First-principles data

Compound & Space group & Case & Method & Remark & Result \\
\hline
P atom occupying an Hf site in amorphous Hf$_{41}$Si$_{11}$N$_{48}$ & - & mean over sites & r²SCAN & a learned potential made the glass & Bader partial charge of phosphorus 0.37 e; volume enclosed by the zero-flux surfaces around P 16.9 Å^3; magnetic moment of P 0 Bohr magnetons; nearest-neighbour distance from P 1.84 Å \\
zinc-blende GaP & F-43m & interstitial Ga, charge +3, atom: P with 5 Ga at 2.38 to 2.53 Å, 2.4 Å from the defect & r²SCAN & - & P Bader charge q (ground state) -0.89 e; shift in the QTAIM atomic charge of P from its value in the defect-free crystal -0.09 e \\
4H-SiC & - & germanium at the silicon position adjacent to phosphorus at the silicon position, 4H polytype, charge +1, on the Si site with 4 C at 1.89 to 1.90 Å and the Si site with 4 C at 1.88 to 1.89 Å, atom: P with 4 C at 1.81 to 1.82 Å, part of the defect & r²SCAN & - & P Bader charge q (ground state) 2.41 e \\
HfSiO4 & I41/amd & P on Si's site next to Si on Hf's site, charge -1, atom: P with 4 O at 1.50 to 1.56 Å, part of the defect & r²SCAN & - & P Bader charge q (ground state) 3.74 e \\
zinc-blende InP & F$\bar{4}$3m & tin at the indium position adjacent to interstitial hydrogen, charge 0, atom: P with 1 H at 1.44 Å, 3 In at 2.55 Å and 1 Sn at 3.11 Å, 1.4 Å from the defect & r²SCAN & - & P Bader charge q (ground state) -0.13 e; shift in the QTAIM atomic charge of P from its value in the defect-free crystal 0.69 e \\